monoclinic Ti<sub>10</sub>B<sub>5</sub>CSi<sub>4</sub> in Pm, +0.5% strain applied along the [100] axis | r2SCAN | lattice constant a 5.489 Å | unit-cell parameter b 3.126 Å | unit-cell parameter c 15.63 Å | ρ 4.098 g/cm^3 | mean NN distance 2.277 Å | smallest first-neighbour distance of carbon 2.104 Å
orthorhombic Mg<sub>8</sub>SeTe<sub>7</sub> in Fmm2, +1.5% equibiaxial strain in (100) | PBEsol | theoretical lowest direct bandgap 2.048 eV
orthorhombic In<sub>2</sub>AgPdNi<sub>2</sub> in Amm2 | MACE-MPA-0 (machine-learned potential) | lowest zone-centre optic mode frequency (negative when imaginary) 22.90 cm-1
rhombohedral SnPb<sub>2</sub>I<sub>6</sub> in R-3m | r2SCAN+rVV10 | ρ 5.686 g/cm^3 | mean NN distance 3.223 Å | lattice constant a 4.537 Å | unit-cell parameter c 63.63 Å | average distance from the Pb site to its 6 nearest neighbors 3.236 Å
tetragonal OsRbCsCl<sub>4</sub>Br<sub>2</sub> in I-4m2 | PBEsol | lowest zone-centre optic mode frequency (negative when imaginary) 36.65 cm-1
monoclinic RuRb<sub>4</sub>O<sub>4</sub> in C2/m | PBEsol | formation energy per atom -1.3 eV/atom
triclinic Y<sub>2</sub>SrBaO<sub>5</sub> in P-1, +1.5% equibiaxial strain in (001) | HSEsol | theoretical band gap 4.5 eV
hexagonal CoZr<sub>2</sub>Si<sub>3</sub> in P6<sub>3</sub>/mmc | HSE06 | volume 14 Å³/atom
IrSnTe4 in P2/m | rVV10 | lowest zone-centre optic mode frequency (negative when imaginary) 65.59 cm-1
monoclinic Sn<sub>2</sub>S<sub>3</sub>Se in C2/m | LDA (remark: doubtful: it includes the strain energy of another functional's geometry) | configurational energy (P-1 ordering taken as zero) -0.530 meV/atom
hexagonal Co<sub>6</sub>ZrP<sub>4</sub> in P-6m2, +1.2% equibiaxial strain in (10-10) | MS0 | theoretical band gap 0.0 eV
hexagonal Ga<sub>4</sub>SiC<sub>4</sub> in P6<sub>3</sub>mc | SevenNet-l3i5 (machine-learned potential) | formation energy per atom 0.3 eV/atom